Ni2Si (space group Pnma), B migration by the interstitial mechanism, at the highest saddle for diffusion along [010], B next to 4 Ni and 2 Si | r2SCAN | shortest B-Ni interatomic distance: 1.89 Å | shortest B-Si interatomic distance: 1.97 Å | distance between the B atom and the closest Si site of the perfect lattice: 1.61 Å | jump length of B: 1.85 Å